At the a study of an altermagnet's splitting in HSE06 (with r2SCAN's k-mesh correction) level, CsFeSe2 [Ima2] shows a mean altermagnetic splitting in HSE06 of 0.071 eV. According to HSE06 hybrid DFT, LiNi3O4 [I4122] has a volume of 8.7 Å³ per atom. At the r2SCAN+U level, magnesium metavanadate [C222] shows a density of 2.15 g/cm³. At the HSE06 hybrid DFT level, Sr3CaMg2As4 [Cm] shows a theoretical least direct gap of 2.01 eV. At the r2SCAN meta-GGA level, Pb3W2Tc2O13 [P1] shows a density of 8.10 g/cm³, an energy above competing phases of 17 meV/atom and a cohesive energy of 5.55 eV/atom. According to mBJ, RbMoRe2As3 [P21/m] has a theoretical excess of the least direct gap over the band gap in mBJ of 0.12 eV. According to HSE06 hybrid DFT, O3-NaCrO2 [R-3m] has a theoretical least direct gap of 4.94 eV. At the DFT (PBE) level, cesium hexafluorostannate [Fm-3m] shows a theoretical least direct gap of 5.57 eV.